Simulation summary

With r2SCAN + SOC, we obtain for monoclinic Zn3Na2F8 (C2/m) a spin splitting of the valence band of 0.00 meV, a linear-in-k valence-band spin-splitting parameter of 0.00 eV Å, a conduction-band spin splitting of 0.00 meV and a spin-splitting coefficient αCB of 0.00 eV Å.
Calculations on hexagonal BaSb (P-62m) with r2SCAN + SOC yield a spin splitting of the valence band of 0.00 meV and a conduction-band spin splitting of 0.00 meV.
With r2SCAN + SOC, we obtain for monoclinic SnRbPS4 (P21/m) a spin splitting of the valence band of 0.00 meV, a linear-in-k valence-band spin-splitting parameter of 0.00 eV Å, a conduction-band spin splitting of 0.00 meV and a spin-splitting coefficient αCB of 0.00 eV Å.
With r2SCAN + SOC, we obtain for trigonal SrBa2Si6O12N2 (P-3) a spin splitting of the valence band of 0.00 meV, a linear-in-k valence-band spin-splitting parameter of 0.00 eV Å, a conduction-band spin splitting of 0.00 meV and a spin-splitting coefficient αCB of 0.00 eV Å.
With r2SCAN + SOC, we obtain for monoclinic aluminum monotelluride (C2/m) a spin splitting of the valence band of 0.00 meV, a linear-in-k valence-band spin-splitting parameter of 0.00 eV Å, a conduction-band spin splitting of 0.00 meV and a spin-splitting coefficient αCB of 0.00 eV Å.
Calculations on orthorhombic InBiBa2Te5 (Cmc21) with r2SCAN + SOC yield a spin splitting of the valence band of 8 meV, a linear-in-k valence-band spin-splitting parameter of 0.32 eV Å, a conduction-band spin splitting of 12 meV and a spin-splitting coefficient αCB of 0.57 eV Å.
Calculations on ZnIr2Se4 (Fd-3m) with r2SCAN + SOC yield a spin splitting of the valence band of 0.00 meV, a linear-in-k valence-band spin-splitting parameter of 0.00 eV Å, a conduction-band spin splitting of 0.00 meV and a spin-splitting coefficient αCB of 0.00 eV Å.
Calculations on orthorhombic C15H6CuN7S (Pmn21) with r2SCAN + SOC yield a spin splitting of the valence band of 0.00 meV and a conduction-band spin splitting of 3 meV.
With r2SCAN + SOC, we obtain for monoclinic C6H6BrNO2 (P21/c) a spin splitting of the valence band of 0.00 meV, a linear-in-k valence-band spin-splitting parameter of 0.00 eV Å, a conduction-band spin splitting of 0.00 meV and a spin-splitting coefficient αCB of 0.00 eV Å.
With r2SCAN + SOC, we obtain for monoclinic AlNaTeS (Cc) a spin splitting of the valence band of 130 meV, a linear-in-k valence-band spin-splitting parameter of 0.53 eV Å, a conduction-band spin splitting of 0.00 meV and a spin-splitting coefficient αCB of 0.15 eV Å.
With r2SCAN + SOC, we obtain for NH4OCN (P4/nmm) a spin splitting of the valence band of 0.00 meV, a linear-in-k valence-band spin-splitting parameter of 0.00 eV Å, a conduction-band spin splitting of 0.00 meV and a spin-splitting coefficient αCB of 0.00 eV Å.
With r2SCAN + SOC, we obtain for WTe2 (P-6m2) a spin splitting of the valence band of 59 meV and a conduction-band spin splitting of 3 meV.
Calculations on tetragonal Ni4Hf3As4 (I-42m) with r2SCAN + SOC yield a spin splitting of the valence band of 0.00 meV, a linear-in-k valence-band spin-splitting parameter of 0.09 eV Å, a conduction-band spin splitting of 0.00 meV and a spin-splitting coefficient αCB of 0.09 eV Å.
Calculations on monoclinic HgLiRbF4 (P21/m) with r2SCAN + SOC yield a spin splitting of the valence band of 0.00 meV, a linear-in-k valence-band spin-splitting parameter of 0.00 eV Å, a conduction-band spin splitting of 0.00 meV and a spin-splitting coefficient αCB of 0.00 eV Å.
Calculations on orthorhombic LaAt3 (Cmcm) with r2SCAN + SOC yield a spin splitting of the valence band of 0.00 meV, a linear-in-k valence-band spin-splitting parameter of 0.00 eV Å, a conduction-band spin splitting of 0.00 meV and a spin-splitting coefficient αCB of 0.00 eV Å.
With r2SCAN + SOC, we obtain for orthorhombic tritin tetroxide (Pbam) a spin splitting of the valence band of 0.00 meV, a linear-in-k valence-band spin-splitting parameter of 0.00 eV Å, a conduction-band spin splitting of 0.00 meV and a spin-splitting coefficient αCB of 0.00 eV Å.